{"compound": "monoclinic HfO2", "space_group": "P21/c", "system": "Lu on Hf's site next to Mg on Hf's site", "method": "r²SCAN", "metastable ε(2-/3-) − Ev [eV]": 0.70}
{"compound": "beta-gallium oxide", "space_group": "C2/m, no. 12", "system": "nitrogen at the oxygen position complexed with a gallium monovacancy (N(O)–V(Ga))", "method": "HSE06", "remark": "N_O–v_Ga can rearrange into a lower defect", "metastable ε(3+/2+) − Ev [eV]": 2.56, "metastable Ec − ε(3+/2+) [eV]": 1.63, "metastable ε(0/-) − Ev [eV]": 2.91, "metastable Ec − ε(0/-) [eV]": 1.27, "metastable ε(-/2-) − Ev [eV]": 2.75, "metastable Ec − ε(-/2-) [eV]": 1.43}
{"compound": "alpha-quartz silica", "space_group": "P3₂21, no. 154", "system": "hafnium at the silicon position complexed with a silicon monovacancy (Hf(Si)–V(Si))", "method": "HSE06", "remark": "the host may rearrange around Hf_Si–v_Si(-1); Hf_Si–v_Si can rearrange into a lower defect", "metastable ε(-/2-) − Ev [eV]": 5.95, "metastable Ec − ε(-/2-) [eV]": 1.83}
{"compound": "quartz-type germanium dioxide", "system": "germanium–oxygen divacancy (V(Ge)–V(O))", "method": "r²SCAN", "remark": "the host may rearrange around v_Ge–v_O(0); v_Ge–v_O(0) may not be converged; v_Ge–v_O can rearrange into a lower defect", "metastable ε(0/-) − Ev [eV]": 2.94}
{"compound": "alpha-alumina", "system": "hafnium at the aluminum position complexed with nitrogen at the oxygen position (Hf(Al)–N(O))", "method": "HSE06", "remark": "Hf_Al–N_O(+4) may not be converged", "metastable ε(4+/3+) − Ev [eV]": 0.48, "metastable Ec − ε(4+/3+) [eV]": 7.63}
{"compound": "HZO (HfZrO₄)", "space_group": "Pc, no. 7", "system": "strontium at the hafnium position complexed with tungsten at the hafnium position (Sr(Hf)–W(Hf)), chemically ordered alloy", "method": "PBE0", "remark": "some electrons of Sr_Hf–W_Hf(-5) may be the host's own; Sr_Hf–W_Hf(-5) may not be converged", "metastable ε(4-/5-) − Ev [eV]": 5.54}
{"compound": "monoclinic zirconia", "space_group": "P2₁/c, no. 14", "system": "calcium at the zirconium position complexed with niobium at the zirconium position (Ca(Zr)–Nb(Zr))", "method": "r²SCAN", "metastable ε(0/-) − Ev [eV]": 0.09}